DFT results

Q: What does LDA give for Er-doped polar orthorhombic Hf0.5Zr0.5O2 (Pca2₁) with Er on 6.25% of cation sites and charge-compensating vacancies on 1.56% of O sites ((001) film at +2% biaxial strain, one quasi-random Hf15Zr15Er2O63 cell, uniform polarization reversal with oxygen crossing the cation planes, through Pbcm) (remark: not checked against measurements)?
A: The ferroelectric switching energy barrier is 143.3 meV per formula unit, the reaction energy of polarization switching, E_final − E_initial, without dopant rearrangement is 3.5 meV per formula unit and the ferroelectric polarization Ps along c, half of the total reversal 2P_s is 67.0 μC/cm².